DFT results

formula	case	functional	remark	band velocity relative to the undoped band's (corrected for the array's band folding, at the Fermi surface)	spectral weight kept by the unfolded band (at the Fermi surface) [%]	share of the band on Tl (at the Fermi surface) [%]	share of the band on the replaced atom before doping (at the Fermi surface) [%]
SiGe (F-43m) with Tl on 3.12% of the Si sites (7.3×10²⁰ cm⁻³)	ordered alloy, periodic array of neutral dopants, at the undoped r2SCAN lattice, no spin-orbit coupling	DFT (r2SCAN)	not checked against measurements	0.97	71	8.2	1.3